Computed values

tetragonal Al2 O6 Te1 (space group P42/mnm, #136) by r2SCAN, of the electrons alone => n 1.882, birefringence δ 0.070
KNa2B3O6 (space group P21/c) by r2SCAN, of the electrons alone, at long wavelengths => n 1.529, birefringence δ 0.105
TlAgHfTe3 (space group P21/m) by PBEsol, of the electrons alone, at long wavelengths => n 4.099, birefringence δ 0.982
ice XIc (water) by r2SCAN, of the electrons alone, at long wavelengths => n 1.339, birefringence δ 0.003; vs measured: H2O (ice, P63/mmc): refractive index = 1.317 (at 410 nm); H2O (ice, hexagonal, P63/mmc): size of the birefringence = 0.0014 (at 589 nm)
monoclinic Ag1 P2 Sb1 Se6 (space group P21, #4) by r2SCAN, of the electrons alone, at long wavelengths => n 2.967, birefringence δ 0.150
Ba7B16O31 (space group P1) by r2SCAN, of the electrons alone, at long wavelengths => n 1.622, birefringence δ 0.147
cubic Ag1 S2 Sc1 (space group Fd-3m, #227) by r2SCAN, of the electrons alone, at long wavelengths => n 2.840, birefringence δ 0.000
cubic O3 Ra1 Zr1 (space group Pm-3m, #221) by r2SCAN, of the electrons alone, at long wavelengths => n 2.135, birefringence δ 0.000
ZnBe2F6 (space group C2) by r2SCAN, of the electrons alone => n 1.372, birefringence δ 0.006
monoclinic Ca2Nb2O7 (calcium pyroniobate) (space group Cc, #9) by HSE06, of the electrons alone, at long wavelengths => n 2.098, birefringence δ 0.016; vs measured: Ca2Nb2O7 (P21): refractive index = 2.16 (single crystal, middle principal value)
orthorhombic O6 Pb3 U1 (space group Pnma, #62) by r2SCAN, of the electrons alone, at long wavelengths => n 2.362, birefringence δ 0.094
trigonal CdAs2O6 (cadmium metaarsenate) (space group P-31m, #162) by r2SCAN, of the electrons alone, at long wavelengths => n 1.941, birefringence δ 0.140
cubic perovskite strontium germanate by r2SCAN, of the electrons alone, at long wavelengths => n 2.069, birefringence δ 0.000
RhTaO4 (space group I41md) by r2SCAN, of the electrons alone, at long wavelengths => n 2.756, birefringence δ 0.078
beta-zinc molybdate by r2SCAN, of the electrons alone, at long wavelengths => n 2.337, birefringence δ 0.237
orthorhombic B1 Na1 O4 Ti1 (space group Pnma, #62) by r2SCAN, of the electrons alone, at long wavelengths => n 1.958, birefringence δ 0.445